{"formula": "Co", "case": "(0001) film, about 15 Å thick", "xc": "r2SCAN", "net magnetization [μB per atom]": 1.8}
{"formula": "Fe2IrRh3Pt3", "sg": "Cm", "xc": "PBEsol", "remark": "not the ground state", "net magnetization [μB per atom]": 0.7}
{"formula": "rhombohedral Pu2LaB6C3", "sg": "R-3m", "xc": "HSE06", "remark": "not the ground state", "net magnetization [μB per atom]": 0.8}
{"formula": "monoclinic V2HfO6", "sg": "C2/m", "xc": "PBEsol", "net magnetization [μB per atom]": 0.2}
{"formula": "tetragonal Co4W2Nb5Ti", "sg": "I4/mmm", "xc": "PBEsol", "net magnetization [μB per atom]": 0.1}
{"formula": "cubic CoK2F6", "sg": "Fm-3m", "xc": "HSE06", "remark": "doubtful: the run may have ended in a false, metastable or unconverged electronic or spin state", "net magnetization [μB per atom]": 0.1}
{"formula": "(1 1 0)-oriented orthorhombic Pt4CoFe5 surface", "sg": "Pmmm", "case": "4.3 Å thick layer", "xc": "optB88-vdW", "net magnetization [μB per atom]": 1.9}
{"formula": "tetragonal Cu2Ni3Co", "sg": "P4mm", "xc": "PBEsol", "net magnetization [μB per atom]": 0.5}
{"formula": "CuSrBaGe", "case": "(11-20)-oriented slab, ~9 Å thick, indexed on the ordered crystal's axes, outermost Ba replaced by La", "xc": "HSE06", "net magnetization [μB per atom]": 0.1}
{"formula": "(1 1 0)-oriented orthorhombic AgUCsSe3 surface", "sg": "Cmcm", "case": "4.0 Å thick layer", "xc": "PBEsol", "net magnetization [μB per atom]": 0.3}
{"formula": "monoclinic NiWO4 (nickel tungstate)", "sg": "P2_1/c", "xc": "HSEsol", "net magnetization [μB per atom]": 0.3}
{"formula": "trigonal CrLiCs2Br6", "sg": "P-3m1", "xc": "BLYP", "net magnetization [μB per atom]": 0.3}
{"formula": "monoclinic Sn3V2S10", "sg": "C2/m", "case": "2D form, 2L", "xc": "LDA", "net magnetization [μB per atom]": 0.1}
{"formula": "(10-10)-oriented trigonal Co2CdF6 surface", "sg": "P-31m", "case": "17.9 Å thick layer", "xc": "r2SCAN", "net magnetization [μB per atom]": 0.7}
{"formula": "(1 0 0)-oriented perovskite CrInO3 surface", "case": "10.7 Å thick layer", "xc": "optB88-vdW", "remark": "not the ground state", "net magnetization [μB per atom]": 0.6}
{"formula": "Fe5Ir", "sg": "P4/mmm", "case": "(101) surface, 8.0 Å film", "xc": "PBEsol", "net magnetization [μB per atom]": 2.2}